First-principles data

compound	symmetry	method	ħω_p [eV]	RMS Fermi velocity [×10⁵ m/s]	ρ_0λ product [×10⁻¹⁶ Ω m²]	smallest principal plasma frequency [eV]	Drude plasma energy (maximum over directions) [eV]	ρ × λ (best axis) [×10⁻¹⁶ Ω m²]
Sn2Sb	I4/mmm	r2SCAN+rVV10	8.12	12.3	9.67	6.58	8.79	8.51
YMgAl	P-62m	r2SCAN meta-GGA	1.82	4.32	67.2	1.44	2.40	40.2